DFT results

MS-PBEl predicts that a neutral Al vacancy in Y6Al2N (Fm-3m) (36-atom cell, from the pure elements) (remark: doubtful: it includes the strain energy of another functional's geometry) has a formation energy of 3.22 eV.
vdW-DF2 predicts that Pd substituting for Y in YNiO3 (Pnma) (1 in 8) has a net spin moment of the cell of 6.873 μB.
r2SCAN+rVV10 gives a barium-for-potassium substitution (Ba_K) in tetragonal K₂LiScCl₆ (I4/m) (1 in 10) a net spin moment of the cell of 1 μB and a largest spin moment on one atom of 0.171 μB.
HSE03 gives monoclinic HfTi₄MoN₆ (C2/m) a density of states within about 0.4 eV of the Fermi level of 0.321 states/eV per atom.
EV93 gives the (11-20) face of trigonal TlCrOsO₆ (P312) (7.6 Å film) a largest spin moment on one atom of 1.470 μB.
DFT-PBEsol gives the (11-20) face of trigonal U₂PN₂ (P-3m1) (3.7 Å film) (remark: doubtful) a largest spin moment on one atom of 1.084 μB.
DFT (r2SCAN) predicts that the (100) surface of CoAgCu (C2/m) (11.9 Å film) has a density of states within about 0.2 eV of the Fermi level of 0.448 states/eV per atom, a spin polarisation near the Fermi level of -46.15 % and a largest spin moment on one atom of 2.024 μB.
HSEsol gives a silicon-for-phosphorus substitution (Si_P) in a sheet of GeP (1 in 18) (remark: doubtful) an ionization potential of 5.81 eV.
DFT (LDA) gives the (100) face of orthorhombic LaCo₂Ga₅ (Immm) (9.9 Å film) a density of states within about 0.2 eV of the Fermi level of 0.653 states/eV per atom.
DFT-PBEsol gives the (001) face of tetragonal YAgS₂ (P-42₁m) (8.2 Å film) an ionization potential of 5.62 eV.
WC predicts that orthorhombic CsMgAgS₂ (Cmme) (remark: doubtful) has a hole mass (harmonic mean over directions) of 0.592 m_e.
DFT-PBEsol gives tetragonal Fe₄Co₃ (I4/mmm) a formation energy of -0.02 eV per atom.
rev-vdW-DF2 gives a germanium-for-bismuth substitution (Ge_Bi) in triclinic La₆Bi₂AsTe₃ (P-1) (1 in 6) a density of states within about 0.4 eV of the Fermi level of 0.385 states/eV per atom.
hybrid DFT (HSE06) predicts that monoclinic MgZn₅SSe₅ (Cm) has a calculated widest gap near the Fermi level of 2.562 eV and a calculated gap between filled and empty levels of 2.562 eV.
hybrid DFT (HSE06) predicts that VBiO3 (Pnma) has a largest spin moment on one atom of 1.659 μB.
DFT-PBEsol gives a neutral missing tantalum atom (v_Ta) (next to 8 Ta) in triclinic Ta₁₀Nb₃ (P-1) (26-atom cell, Ta-rich) a formation energy of 3.13 eV.
DFT-PBEsol predicts that a silver-for-nickel substitution (Ag_Ni) (site 6 of 7) in trigonal Co₆Ni₇Cu (P3m1) (14.3% Ag) has a lattice constant a of 2.499 Å, a lattice constant c of 28.41 Å, a mean distance from the doped site to its 12 nearest neighbours of 2.623 Å and a change in volume per atom of 4.985 %.
hybrid DFT (HSE06) gives a neutral missing gallium atom (v_Ga) (site 7 of 7) in rhombohedral Ga₇PAs₆ (R3m) (42-atom cell, from the pure elements) (remark: doubtful: it includes the strain energy of another functional's geometry) a formation energy of 4.25 eV.
DFT (r2SCAN) predicts that a neutral missing nickel atom (v_Ni) (site 1 of 2) in triclinic AgNiSO₄F (P-1) (32-atom cell) has a mean outward shift of the defect site's first shell of neighbours of 0.100 Å and a largest shift of a host atom of 0.406 Å.
SCAN+rVV10 predicts that P substituting for Te in La2TeH4 (R-3m) (14.3% P) has a calculated widest gap near the Fermi level of 1.989 eV and a calculated gap between filled and empty levels of 0.000 eV.
r2SCAN+D3(BJ) predicts that a selenium-for-sulfur substitution (Se_S) (site 1 of 2) in rhombohedral TaS₂H (R3m) (1 in 14) has a lattice constant a of 3.330 Å, a lattice constant c of 18.95 Å, a mean distance from the doped site to its 6 nearest neighbours of 2.614 Å and a change in volume per atom of 0.991 %.
DFT (r2SCAN) gives a film with its surfaces parallel to the (001) planes of Ag₄Cu (about 11 Å thick ({103} on the underlying tetragonal axes), with Zn for the outermost Ag) a density of states within about 0.2 eV of the Fermi level of 0.335 states/eV per atom.
DFT-PBEsol gives the (10-10) face of hexagonal UPtSn (P-62m) (12.6 Å film) a surface energy of 1.38 J/m².
PET-OMat-S (machine-learned potential) gives tetragonal LaCoBC (P4/nmm) a formation energy of -0.23 eV per atom.